A (110) slab of VNi2Al intermetallic in P4/mmm (5.6 Å thick film) was studied in DFT-PBEsol, where its E_surf equals 2.24 J m-2.
A (101) slab of LaSc5Zn4 intermetallic in P4/mmm (9.8 Å thick film) was studied in DFT (LDA), where its work function φ equals 3.66 eV.
Within HSE06+D3(BJ), Nb2W2S7Te in P3m1 is found to have a density of states within about 0.4 eV of the Fermi energy of 0.311 states/eV per atom, an arithmetic mean of the Voigt and Reuss shear moduli of 29.30 GPa, a VRH Young's modulus of 77.15 GPa, a C11 of 169.1 GPa, a C12 of 93.93 GPa and a C13 of 19.41 GPa.
Within DFT-PBEsol, a (10-10) slab of Y4AuCu2Zn intermetallic in R-3m (7.1 Å thick film) is found to have a density of states within about 0.2 eV of the Fermi energy of 0.942 states/eV per atom.